{"formula": "precursor complex in the gas-phase ligand metathesis of RuF5 with SiCl4 giving RuClF4 and SiCl3F", "case": "spin multiplicity 4", "xc": "ωB97X-D3(BJ)", "Ru-F distance (bond that the reaction breaks) [Å]": 1.84, "Ru-F Mayer bond order (bond that the reaction breaks)": 0.82, "Si-Cl distance (bond that the reaction breaks) [Å]": 2.10, "Si-Cl Mayer bond order (bond that the reaction breaks)": 0.95, "Ru-Cl distance (bond that the reaction forms) [Å]": 2.52, "Ru-Cl Mayer bond order (bond that the reaction forms)": 0.49}
{"formula": "gas-phase reaction e + Cr(CO)4(N2) → CO⁺ + Cr(CO)3(N2) + 2e", "xc": "PBE0-D3(BJ)//ωB97X-D3(BJ)", "thermochemical threshold energy at 0 K [eV]": 15.70}
{"formula": "the gas-phase dissociative ionization e⁻ + SePh2 → SePh + Ph⁺ + 2 e⁻", "xc": "PBE0-D3(BJ)//ωB97X-D3(BJ)", "remark": "not checked against measurements", "thermochemical threshold energy at 0 K [eV]": 11.25}
{"formula": "reaction SiH3Cl* → SiH3* + Cl* on Si-terminated IrSi(011) (axes b < a < c) precovered with 2.5 CH2CHCH2 per nm²", "case": "slab cell with a surface area of 1.57 nm²", "xc": "harmonic transition-state theory on optB88-vdW//rev-vdW-DF2", "remark": "the same calculation in rev-vdW-DF2 missed its lab check on clean surfaces' barriers; the saddle has no imaginary mode on a rigid slab; the layer rearranges into a higher form than its reference, and a lower one may exist; the saddle is mainly another motion than the bond's breaking; further bonds break past the saddle", "log10 of the forward rate constant in s⁻¹ (200 °C)": 5.8, "log10 of the forward rate constant in s⁻¹ (300 °C)": 6.8, "log10 of the forward rate constant in s⁻¹ (400 °C)": 7.5, "log10 of the backward rate constant in s⁻¹ (300 °C, per site at unit coverages)": -4.6, "log10 of the reaction probability per collision from the gas (300 °C, if the layer doesn't block it)": -5.2}